DFT results

Q: What does HSE06 give for a Hf–Ca defect pair (Hf_Al–Ca_Al) in α-aluminum(III) oxide (space group R-3c) (charge -1, spin 1/2, about C3 symmetry, nucleus: Ca with 6 O at 2.09 to 2.29 Å, part of the defect, 2.83 Å from the atom with the most spin) (remark: the isotropic part lacks core polarization)?
A: The Ca-43 hyperfine principal value with the smallest modulus is -3.38 MHz, the ⁴³Ca principal hyperfine constant A_2 (middle in magnitude) is -3.38 MHz and the ⁴³Ca hyperfine tensor eigenvalue of largest absolute value is -5.49 MHz.